Zn5In4As4Te5 (Cmc21) by r²SCAN+rVV10 -> density 5.65 g/cm³, energy above competing phases 9 meV/atom, cohesive energy 2.88 eV/atom
orthorhombic palladium dioxide (Pbcn, No. 60) by r²SCAN -> density 7.33 g/cm³, cohesive energy 3.69 eV/atom [measured: PdO2 (rutile, P42/mnm): density = 7.44 g/cm³ (powder, pycnometric)]
CaCdF4 (P-3m1) by r²SCAN -> density 4.79 g/cm³, energy above competing phases 1 meV/atom, cohesive energy 4.46 eV/atom
zinc-blende AlP (F-43m) by r²SCAN+rVV10 -> density 2.36 g/cm³, energy above competing phases -562 meV/atom, cohesive energy 4.39 eV/atom [measured: density = 2.4 g/cm³ (cubic, 300 K), cohesive energy = 198 kcal/mol, or 4.293 eV per atom]